First-principles data

compound	system	method	remark	result
amorphous In-Ga-Zn oxide (In:Ga:Zn = 1:4:1)	O atom (bonded to 2 Ga and 1 Zn; 3.20 Å from the defect) at interstitial H (charge +1; as a hydroxyl; nearest metals Zn at 2.4 Å, In at 2.7 Å, In at 2.8 Å, Zn at 2.9 Å and Ga at 3.2 Å)	r²SCAN	such values missed their lab check; a learned potential made the glass	¹⁷O NMR quadrupolar coupling parameter C_Q 4.76 MHz; asymmetry parameter of the nuclear quadrupole interaction 0.55
amorphous ternary oxide containing gallium and zinc in a mole ratio of 1 to 1	O atom (bonded to 2 Ga and 2 Zn; to 2 Ga and 1 Zn without the defect; 2.44 Å from the defect) at an O vacancy holding two H (charge +2; as one H on metal and a hydroxyl; the missing O was bonded to 2 Ga and 1 Zn; nearest metals Ga at 1.7 Å, Ga at 1.9 Å, Zn at 2.3 Å, Zn at 2.7 Å and Ga at 3.4 Å)	r²SCAN	such values missed their lab check; a learned potential made the glass	¹⁷O NMR quadrupolar coupling parameter C_Q -2.49 MHz; asymmetry parameter of the nuclear quadrupole interaction 0.84
a-In–Ga–Zn–O with cation ratio In:Ga:Zn = 2:3:1	O atom (bonded to 3 In and 1 Zn; 3.34 Å from the defect) at an O vacancy with one H 2.6 Å away (charge -1; as H on metal; the missing O was bonded to 3 In; the metals nearest to the vacant site are In at 1.5 Å, In at 2.0 Å, In at 2.3 Å, Ga at 3.1 Å and Zn at 3.2 Å)	LAK on r²SCAN geometries	such values missed their lab check; a learned potential made the glass; metals trap two of the electrons, and in HSE06 such forms are almost never as stable as charge +1	¹⁷O NMR quadrupolar coupling parameter C_Q -2.14 MHz
a-In–Ga–Zn–O with cation ratio In:Ga:Zn = 2:1:2	O atom (bonded to 1 In, 1 Ga and 1 Zn; 2.46 Å from the defect) at interstitial H (charge +1; as a hydroxyl; nearest metals Zn at 2.3 Å, Ga at 2.5 Å, Zn at 2.5 Å, In at 2.7 Å and Ga at 2.9 Å)	LAK on r²SCAN geometries	such values missed their lab check; a learned potential made the glass	¹⁷O NMR quadrupolar coupling parameter C_Q 5.10 MHz
amorphous ternary oxide containing gallium and zinc in a mole ratio of 2 to 1	O atom (bonded to 2 Ga and 1 Zn; 3.76 Å from the defect) at interstitial H (charge -1; as H on metal; nearest metals Ga at 1.7 Å, Ga at 1.8 Å, Zn at 2.7 Å, Zn at 3.0 Å and Ga at 3.1 Å)	LAK on r²SCAN geometries	such values missed their lab check; a learned potential made the glass; usually not the lowest form at this charge	¹⁷O NMR quadrupolar coupling parameter C_Q 4.76 MHz
amorphous ternary oxide containing indium and zinc in a mole ratio of 2 to 1	O atom (bonded to 3 In and 1 Zn at 2.04 to 2.23 Å), defect-free, melt-quenched sample 7	LAK on r²SCAN geometries	such values missed their lab check; a learned potential made the glass	¹⁷O NMR quadrupolar coupling parameter C_Q 2.11 MHz
Ga2O3 with an amorphous structure	O atom (bonded to 3 Ga; 3.99 Å from the defect) at an O vacancy (charge +2; the missing O was bonded to 3 Ga; nearest metals Ga at 2.4 Å, Ga at 2.5 Å, Ga at 2.7 Å, Ga at 3.1 Å and Ga at 3.7 Å)	LAK on r²SCAN geometries	such values missed their lab check; a learned potential made the glass; includes a lasting rearrangement of the glass	¹⁷O NMR quadrupolar coupling parameter C_Q 4.74 MHz
amorphous ternary oxide containing indium and gallium in a mole ratio of 2 to 1	O atom (bonded to 2 In and 1 Ga; 3.84 Å from the defect) at an O vacancy (charge 0; the missing O was bonded to 2 In and 1 Ga; nearest metals In at 1.7 Å, In at 1.9 Å, Ga at 2.0 Å, In at 3.6 Å and In at 3.8 Å)	HSE06 on r²SCAN geometries	such values missed their lab check; a learned potential made the glass	¹⁷O NMR quadrupolar coupling parameter C_Q 4.84 MHz
amorphous ternary oxide containing indium and gallium in a mole ratio of 1 to 2	O atom (bonded to 1 In and 2 Ga; 3.98 Å from the defect) at interstitial H (charge -1; as a hydroxyl; nearest metals Ga at 2.4 Å, In at 2.6 Å, Ga at 2.7 Å, Ga at 2.8 Å and Ga at 3.1 Å)	LAK on r²SCAN geometries	such values missed their lab check; a learned potential made the glass; metals trap two of the electrons, and in HSE06 such forms are almost never as stable as charge +1; includes a lasting rearrangement of the glass	¹⁷O NMR quadrupolar coupling parameter C_Q 4.40 MHz
low-density a-InGaZnO4 (ρ = 4.75 g/cm³)	O atom (bonded to 1 In, 1 Ga and 1 Zn; 3.00 Å from the defect) at an O vacancy holding two H (charge 0; as two H on metals; the missing O was bonded to 2 In, 1 Ga and 1 Zn; nearest metals In at 2.0 Å, Ga at 2.3 Å, Zn at 2.6 Å, In at 2.6 Å and Zn at 3.5 Å)	LAK on r²SCAN geometries	such values missed their lab check; a learned potential made the glass; includes a lasting rearrangement of the glass	¹⁷O NMR quadrupolar coupling parameter C_Q 4.56 MHz
amorphous Ga-Zn oxide (Ga:Zn = 5:1)	O atom (bonded to 2 Ga and 1 Zn; 2.66 Å from the defect) at an O vacancy holding one H (charge -1; as H on metal; the missing O was bonded to 3 Ga; nearest metals Ga at 1.9 Å, Ga at 2.0 Å, Ga at 2.5 Å, Ga at 2.9 Å and Zn at 3.0 Å)	HSE06 on r²SCAN geometries	such values missed their lab check; a learned potential made the glass; metals trap two of the electrons; includes a lasting rearrangement of the glass	¹⁷O NMR quadrupolar coupling parameter C_Q 4.71 MHz
amorphous ternary oxide containing gallium and zinc in a mole ratio of 1 to 2	O atom (bonded to 2 Ga and 1 Zn; 2.71 Å from the defect) at an O vacancy holding two H (charge +2; as one H on metal and a hydroxyl; the missing O was bonded to 1 Ga and 3 Zn; nearest metals Ga at 1.7 Å, Zn at 2.1 Å, Zn at 2.3 Å, Zn at 2.9 Å and Ga at 3.4 Å)	HSE06 on r²SCAN geometries	such values missed their lab check; a learned potential made the glass	¹⁷O NMR quadrupolar coupling parameter C_Q 5.57 MHz
amorphous In-Ga-Zn oxide (In:Ga:Zn = 3:2:1)	O atom (bonded to 3 In and 1 Ga; 2.96 Å from the defect) at interstitial H (charge -1; as a hydroxyl; nearest metals Ga at 2.6 Å, In at 2.7 Å, In at 2.8 Å, In at 3.0 Å and In at 3.4 Å)	HSE06 on r²SCAN geometries	such values missed their lab check; a learned potential made the glass; it may ionize in a larger cell; metals trap two of the electrons, and in HSE06 such forms are almost never as stable as charge +1	¹⁷O NMR quadrupolar coupling parameter C_Q -2.45 MHz
amorphous In-Ga oxide (In:Ga = 1:5)	O atom (bonded to 3 Ga; 2.45 Å from the defect) at an O vacancy with two H 4.0 and 5.8 Å away (charge +2; as one H on metal and a hydroxyl; the missing O was bonded to 3 Ga; the metals nearest to the vacant site are Ga at 2.1 Å, Ga at 2.2 Å, Ga at 2.6 Å, Ga at 2.8 Å and Ga at 3.0 Å)	HSE06 on r²SCAN geometries	such values missed their lab check; a learned potential made the glass; includes a lasting rearrangement of the glass	¹⁷O NMR quadrupolar coupling parameter C_Q 5.73 MHz
amorphous In-Ga-Zn oxide (In:Ga:Zn = 1:3:6)	O atom (bonded to 2 Ga and 1 Zn; 2.60 Å from the defect) at interstitial H (charge -1; as H on metal; nearest metals Zn at 1.6 Å, Zn at 1.8 Å, Zn at 2.6 Å, Ga at 2.9 Å and Ga at 3.4 Å)	r²SCAN	such values missed their lab check; a learned potential made the glass; usually not the lowest form at this charge; includes a lasting rearrangement of the glass	¹⁷O NMR quadrupolar coupling parameter C_Q 4.35 MHz; asymmetry parameter of the nuclear quadrupole interaction 0.71
amorphous ternary oxide containing indium and gallium in a mole ratio of 3 to 1	O atom (of a hydroxyl; neighbours Ga at 2.04 Å (which has 5 O), In at 2.17 Å (5 O), In at 2.49 Å (5 O); H at 1.002 Å; 1.0 Å from the defect) at an O vacancy holding two H (charge +2; as one H on metal and a hydroxyl; the missing O was bonded to 3 In and 1 Ga; nearest metals Ga at 2.0 Å, In at 2.1 Å, In at 2.2 Å, In at 2.4 Å and In at 3.6 Å)	LAK on r²SCAN geometries	such values missed their lab check; a learned potential made the glass	¹⁷O NMR quadrupolar coupling parameter C_Q -4.73 MHz; asymmetry parameter of the nuclear quadrupole interaction 0.68